optB86b-vdW run on Ca2ScPd3 (P4/mmm), (101) surface, 9.6 Å film finished: calculated energy gap = 0.00 eV
r2SCAN+D3(BJ) run on KYSiS4 (P21), Hf substituting for Y, 1 in 4 finished: total spin magnetic moment of the cell = 1 Bohr magnetons, largest local spin magnetic moment μ_spin = 0.477 Bohr magnetons
LDA run on tetragonal ZnAu2Pt (P4mm) finished: mean density of states in a window of roughly ±0.4 eV centred on E_F = 0.305 states/eV per atom, polycrystalline shear modulus in the Voigt-Reuss-Hill approximation = 43.72 GPa, modulus of elasticity (Hill average) = 122.4 GPa, elastic stiffness coefficient c11 = 278.8 GPa, elastic stiffness coefficient c12 = 141.2 GPa, elastic stiffness coefficient c13 = 192.1 GPa
B1WC run on cubic MnCs2Br6 (Fm-3m) (remark: doubtful) finished: calculated largest E_g near the Fermi energy = 1.417 eV
r2SCAN-L run on monoclinic Ti3Hf5C8 (Cm) finished: mean density of states in a window of roughly ±0.4 eV centred on E_F = 0.148 states/eV per atom
r²SCAN run on orthorhombic Al3Zr5 (Fmmm) finished: crystallographic density D_x = 5.506 g/cm^3, average distance from each atom to its closest neighbor = 2.979 Å, lattice parameter a = 6.336 Å, cell parameter along the b axis = 8.013 Å, unit cell dimension c = 12.76 Å, average distance between Zr and its 12 nearest neighbours = 3.068 Å; vs measured: Al3Zr5 (phase not stated): density = 5.392 g/cm³ (X-ray density)
rev-vdW-DF2 run on trigonal W2S2SeTe (P3m1), polonium substituting for tellurium (site 1 of 2), 1 in 8 (remark: doubtful: it includes the strain energy of another functional's geometry) finished: substitutional energy = 0.71 eV
HSE12s run on orthorhombic RhIr (Pmmn), neutral vacant iridium site, 32-atom cell finished: mean density of states in a window of roughly ±0.4 eV centred on E_F = 0.818 states/eV per atom
GGA-PBEsol run on hexagonal In2PtIrMg4(11-20) (P-6m2), 4.6 Å film finished: surface formation energy = 0.94 J/m^2
r2SCAN+SOC run on monoclinic ZnCd3Se2Te2 (Pm), iodine substituting for selenium (next to 3 Cd and 1 Zn), 1 in 8 (remark: doubtful: it includes the strain energy of another functional's geometry) finished: substitutional energy = 1.39 eV
LDA run on rhombohedral Al3InSb4(11-20) (R3m), 6.6 Å film finished: electron affinity = 4.78 eV
ωB97X run on CdHg2S3 (Cc), Se substituting for S (site 3 of 3), 1 in 18 finished: calculated largest E_g near the Fermi energy = 5.446 eV, calculated energy gap between occupied and unoccupied states = 5.446 eV
r²SCAN run on rhombohedral AcCsS2(11-20) (R-3m), 8.9 Å film finished: surface formation energy = 0.60 J/m^2
LDA run on orthorhombic CaSr3Ba2 (Amm2) finished: mixing energy relative to Ba5Ca and Sr5Ca in the P-62m structure = 6.035 meV atom⁻¹
EAM (force field) run on monoclinic CuAuPd3 (C2/c) finished: min. optical phonon freq. at Γ (imag. as negative) = 54.70 cm⁻¹
HSE run on monoclinic GaIn2P2As (Pm), neutral vacant phosphorus site (site 2 of 4), 24-atom cell finished: calculated largest E_g near the Fermi energy = 0.500 eV, calculated energy gap between occupied and unoccupied states = 0.000 eV